Simulation summary

| compound | symmetry | theory | result |
|---|---|---|---|
| Al2AsP | P-4m2 | DFT (LDA) | volume 21.2 Å3/atom |
| tetragonal TlInTe$_{5}$ | I$\bar{4}$ | DFT-PBEsol | bulk modulus K 20 GPa |